Within DFT (LDA), In₃TiO₆ in R3, #146 (remark: doubtful: it includes the strain energy of another functional's geometry) is found to have an energy of mixing from Ti2O3 and In2O3 in the R-3c structure of 48.96 meV/atom.

TiInO3 in R3c was studied in DFT-r2SCAN (remark: doubtful: it includes the strain energy of another functional's geometry), where its energy of mixing from Ti2O3 and In2O3 in the R-3c structure equals 124.8 meV/atom.